Calculated properties

We ran HISS on an As dangling bond (backed by one Al, one Ga and one In) with added Br near the interface of Al₂O₃ on As-terminated In₀.₅Ga₀.₅As(001) (0.8 Å into the In0.5Ga0.5As from interface 2, the lower As-terminated (001) face of In0.5Ga0.5As against Al2O3) (remark: one site in one model; the defect moves or rebonds away from this site; the site was built around H, so may be tight; a lower structure may be missing; the passivant doesn't stay bonded at the defect; not checked against measurements) and found that its binding energy (BE) relative to gas-phase atomic Br (EF − E_VBM = 0 in In₀.₅Ga₀.₅As, positive means bound) is 1.58 eV and its BE w.r.t. free Br atom (positive = bound, midgap EF in In₀.₅Ga₀.₅As) is 2.42 eV.
When a Si dangling bond (backed by two O and one Si) with added Br near the interface of SiO2 on Si0.75Ge0.25(110) strained to Si (1.4 Å into the amorphous SiO2 from interface 1) is calculated with DFT (r2SCAN) (remark: one site in one model; the site was built around H, so may be tight; a lower structure may be missing; not checked against measurements), the bromine binding energy (positive when bound, relative to the free atom) for a charge-conserving reaction at q = 0 is 3.33 eV, the binding energy (BE) relative to gas-phase atomic Br (EF − E_VBM = 0 in Si₀.₇₅Ge₀.₂₅, positive means bound) is 3.29 eV, the BE w.r.t. free Br atom (positive = bound, midgap EF in Si₀.₇₅Ge₀.₂₅) is 3.33 eV and the Br binding energy Eb (free-atom reference, positive if bound, EF at the Si₀.₇₅Ge₀.₂₅ CBM) is 3.33 eV.